DFT results

compound & symmetry & case & method & electronic density of states near the Fermi level (within about 0.4 eV) [states/eV per atom] \\
\hline
BaInGa$_2$Ge & C2 & Sn$_{Ge}$, 1 out of 5 & hybrid DFT (HSE06) & 0.282 \\
tantalum disulfide & R$\bar{3}$m & In$_{Ta}$, 1 out of 8 & HSE06+D3(BJ) & 0.302 \\
TaNb14Rh & P4/mmm & neutral Ta-on-Nb antisite (site 4 of 5), 32-atom cell & vdW-DF2 & 1.165 \\
NaBa$_2$Ta$_3$O$_9$ & P$\bar{3}$m1 & B$_{i}^{×}$, 30 atoms/cell & DFT-PBEsol & 0.191 \\
Sn$_2$AsTe & R3m & Ge$_{As}$, 1 out of 7 & SG4 & 0.442 \\
Zr$_3$Ti$_3$SiAs$_2$ & P31m & P$_{As}$, 1 out of 6 & r2SCAN+D3(BJ) & 0.501 \\
NbCoAl$_5$ & P4/mmm & Co$_{Al}^{×}$ (11-fold site), 28 atoms/cell & DFT (r2SCAN) & 0.400 \\
AgSnBi & F$\bar{4}$3m & Sn$_{i}^{×}$, 24 atoms/cell & MGGAC & 0.373 \\
HfPd$_6$Ag & P4/mmm & Cu$_{Ag}$, 1 out of 4 & HSE12s & 0.494 \\
Y5CS5 & P-1 & neutral Y vacancy (site 2 of 3), 33-atom cell & DFT-PBEsol & 0.054 \\
WPt & Amm2 & Pt$_{W}^{×}$ (next to 8 Pt and 4 W), 36 atoms/cell & r2SCAN+SOC & 0.628 \\
Sr$_2$AuZn$_3$ & Fmmm & - & BEEF-vdW & 0.625 \\
La$_6$RuIr$_2$Rh & R3 & Rh$_{i}^{×}$, 30 atoms/cell & hybrid DFT (HSE06) & 0.423 \\
TaRh2Ni & P4/mmm & neutral H interstitial, 32-atom cell & DFT-PBEsol & 0.617 \\
Ta$_3$Mo$_5$ & R3m & - & r2SCAN+SOC & 0.567 \\
FeCoPd$_2$P$_2$ & P$\bar{4}$m2 & Cl$_{P}$, 1 out of 8 & DFT (r2SCAN) & 0.450 \\